DFT results

Crystal & System & Functional & Remark & Result \\
\hline
a-In$_{2}$O$_{3}$ & reaction In-O + CH3OH → In-OCH3 + H-O of one molecule with one In-O bond, at one 2.05 Å bond picked as typical, with the attacked In bonded to 6 O, and the leaving O to 3 In at angles of 102° and 130° to the bond & r2SCAN+rVV10 & a learned potential made the glass; other bonds change too; the molecule falls apart with no barrier; the attacked bond doesn't fully break; includes a lasting rearrangement of the glass & ZPE(products) − ZPE(free reactant molecule) − ZPE(empty glass) 0.12 eV \\
a-SiO$_{2}$ (4.1 OH/nm²) & reaction O-H* + O-Al(acac)2* → (O)2Al(acac)* + Hacac (later ligand exchange; following O-H* + Al(acac)3 → O-Al(acac)2* + Hacac; the grafted Al is bonded to one O of the surface), 1.45 nm² cell & r2SCAN+rVV10 & may be largely strain; one patch of a glass that a learned potential made & ΔZPE (reactants → separated products) -0.01 eV \\